When the band of the O-H stretch of weakly hydrogen-bonded OH bonded to Si (the higher in wavenumber of 2 such; 3 modes per cell) at the reacting site before the step Al-O-H* + HfCl4 → Al-O-HfCl3* + HCl (earlier: AlMe3 monomer binds at O-H and loses Me as CH4, then H2O replaces the grafted group's Me with OH, releasing CH4 (twice)) on SiO₂(101) (α-cristobalite, 4.9 single silanols/nm²) (cell area 1.6 nm²) is calculated with rev-vdW-DF2 (remark: not checked against measurements), the infrared intensity per cell for polarization perpendicular to the surface is 67 km/mol.

We ran rev-vdW-DF2 on the band of the free N-H stretch of hydrogen-bonded NH2 bonded to Si (one mode per cell) at the reacting site before the step N-HfCl(NH2)2* + NH3 → N-Hf(NH2)3* + HCl (earlier: HfCl4 binds at N-H and loses Cl as HCl, then NH3 replaces the grafted group's Cl with NH2, releasing HCl (twice)) on β-Si₃N₄(0001) with surface densities of 6.0 nm⁻² for NH₂ and 6.0 nm⁻² for NH (cell area 1.5 nm²) (remark: not checked against measurements) and found that its infrared intensity per cell for polarization perpendicular to the surface is 0.8 km/mol.

When the band of the Si-H stretch of SiH bonded to Ge and two Si (one mode per cell) beside the reacting site before the step SiH2Cl2(g) → SiH2Cl* + Cl* (at two bonded surface atoms (bare Ge and bare Ge)) on otherwise H-covered Si(110) (1.3 nm² cell) is calculated with rev-vdW-DF2 (remark: not checked against measurements), the infrared intensity per cell for polarization perpendicular to the surface is 5.8 km/mol.